First-principles data

rhombohedral ordered Cr$_2$S$_{1.5}$Se$_{1.5}$ in No. 146, neutral Cr vacancy (site 3 of 4), 30-atom simulation cell | r²SCAN (remark: doubtful) | net spin moment of the cell: 0.281 μB | largest spin moment on one atom: 3.006 μB
Ruddlesden-Popper Ba$_2$ZrO$_4$ in No. 139, neutral Ba vacancy, 35-atom simulation cell | LDA | net spin moment of the cell: 2 μB | largest spin moment on one atom: 0.199 μB
orthorhombic CaMg$_{14}$Mn in No. 38, neutral C interstitial, 32-atom simulation cell | LDA (remark: doubtful) | net spin moment of the cell: 6.487 μB
tetragonal Na$_2$La$_2$Si$_3$O$_{10}$ in No. 139, F-for-O substitution (site 2 of 4), 5% F doping | r²SCAN (remark: doubtful) | net spin moment of the cell: 0.250 μB | largest spin moment on one atom: 0.020 μB
tetragonal Sc$_2$InN$_3$ in No. 139, neutral Sc vacancy, 30-atom simulation cell | PBE (remark: doubtful: the moment doesn't fit the electron count, so bands are partly filled on this k-mesh) | net spin moment of the cell: 1.873 μB | largest spin moment on one atom: 0.137 μB
4H-silicon carbide, N-for-C substitution (site 2 of 2), 6.25% N doping | PBE+D3(BJ) (remark: doubtful) | net spin moment of the cell: 0.186 μB | largest spin moment on one atom: 0.011 μB
rhombohedral ordered Sc$_{0.5}$In$_{0.5}$N in No. 166, neutral In vacancy, 28-atom simulation cell | PBEsol (remark: doubtful) | net spin moment of the cell: 0.267 μB | largest spin moment on one atom: 0.030 μB
trigonal In$_2$Ga$_2$SSe$_3$ in No. 156, P-for-S substitution, substituted fraction x = 1/4 | LDA (remark: doubtful: the moment doesn't fit the electron count, so bands are partly filled on this k-mesh) | net spin moment of the cell: 0.553 μB | largest spin moment on one atom: 0.110 μB
monoclinic cesium dihydrogen phosphate in No. 4, Sn-for-P substitution, 25% Sn doping | r2SCAN+rVV10 (remark: doubtful: the cell isn't fully relaxed) | net spin moment of the cell: 1 μB | largest spin moment on one atom: 0.169 μB
tetragonal ordered W$_{0.75}$Mo$_{0.25}$O$_3$ in No. 75, vanadium-for-W substitution (site 1 of 3), substituted fraction x = 1/6 | PBEsol (remark: doubtful: the moment doesn't fit the electron count, so bands are partly filled on this k-mesh) | net spin moment of the cell: 0.567 μB | largest spin moment on one atom: 0.084 μB
triclinic In$_4$Ga$_3$As$_7$ in No. 1, neutral Ga-on-As antisite defect (next to 1 Ga and 3 In), 28-atom simulation cell | AM05 | net spin moment of the cell: 0.002 μB | largest spin moment on one atom: 0.000 μB
orthorhombic ordered Ba$_{0.2}$Sr$_{0.8}$O in No. 71, neutral O vacancy (site 3 of 3), 30-atom simulation cell | LDA (remark: doubtful) | net spin moment of the cell: 0.180 μB | largest spin moment on one atom: 0.003 μB
tetragonal dicalcium germanide in No. 139, neutral Ge interstitial, biaxial ε$_∥$ = +1.5% on (001), 24 atoms/cell | r²SCAN (remark: doubtful: the moment doesn't fit the electron count, so bands are partly filled on this k-mesh) | net spin moment of the cell: 1.135 μB | largest spin moment on one atom: 0.201 μB
rhombohedral MgZnGe$_2$O$_6$ in No. 146, neutral Ge vacancy (site 1 of 2), 40-atom simulation cell | PBE | net spin moment of the cell: 4.001 μB | largest spin moment on one atom: 0.461 μB
trigonal MgCd$_5$S$_3$Se$_3$ in No. 156, neutral H interstitial, 36-atom simulation cell | PBE (remark: doubtful: the moment doesn't fit the electron count, so bands are partly filled on this k-mesh) | net spin moment of the cell: 0.778 μB | largest spin moment on one atom: 0.122 μB
ordered VCl$_{1.5}$Br$_{1.5}$, S-for-Cl substitution in a sheet, 8.33% S doping | r²SCAN | net spin moment of the cell: 15 μB | largest spin moment on one atom: 1.756 μB